| formula | symmetry | system | functional | remark | result |
|---|---|---|---|---|---|
| SnGa2Te | No. 122 | (1 1 0) slab, top layer half a plane of SnGa2Te, then SnGa2Te and SnGa2Te | r2SCAN+rVV10 | - | E_vac − EF 4.71 eV |
| Zn2GeSiN4 | No. 82 | Si vacancy, in equilibrium with the host's decomposition products | r2SCAN with HSE06 band edges | further charges may be stable | charge-state +4 formation energy (EF at the VB maximum) 2.36 eV; charge-state +3 formation energy (EF at the VB maximum) 2.92 eV; charge-state +2 formation energy (EF at the VB maximum) 3.53 eV; charge-state +1 formation energy (EF at the VB maximum) 4.96 eV; charge-state 0 formation energy (EF at the VB maximum) 7.01 eV; charge-state -1 formation energy (EF at the VB maximum) 10.26 eV |
| Ag4Mg3 | No. 139 | (0 0 1) slab, top layer Ag, then Mg | r²SCAN | - | outward relaxation of surface Ag atoms relative to the slab center -0.03 Å |
| Hg2CuBS4 | No. 82 | Li substituting for Hg, 2c site at fractional coordinates (0, 0.5, 0.25), growth optimized for forming this defect | r2SCAN with HSE06 band edges | - | charge-state 0 formation energy (EF at the VB maximum) 0.63 eV; charge-state -1 formation energy (EF at the VB maximum) 0.66 eV |
| GaIn3Sb4 | No. 215 | (2 1 0) slab, top layer half a plane of InGa, then Sb, from the bulk band edges | HSE | - | VBM depth below vacuum 4.64 eV |
| C54 TiGe2 | Fddd | dilute Sr solute | r²SCAN | it replaces Ti; with a chemical potential of -1.33 eV for the replaced atom | enthalpy of solution from the pure element 2.19 eV |
| MgV2O10P2 | No. 14 | (0 1 0) slab, top layer half a plane of O, then V, from the bulk band edges | r2SCAN+U | - | VBM depth below vacuum 6.00 eV |
| CdHg2MgSe4 | No. 121 | (1 0 2) slab, top layer CdHg2MgSe4, then CdHg2MgSe4, from the bulk band edges | r2SCAN+rVV10 | - | electron affinity χ 5.25 eV |